DFT results

## Al₉Mn₂ (P2₁/c, monoclinic), double counting: fixed, bands: r2scan, kelvin: 600
r2SCAN+DMFT at 600 K with a fixed double counting results
share of the density of states projected onto magnetic ions at the poorer gap edge in dynamical mean-field theory (0 if there is no gap or a wide band sets it): 0.00 %

## Co₂C (Pnnm, orthorhombic)
r2SCAN+DMFT at 600 K with a fixed double counting results
share of the density of states projected onto magnetic ions at the poorer gap edge in dynamical mean-field theory (0 if there is no gap or a wide band sets it): 0.00 %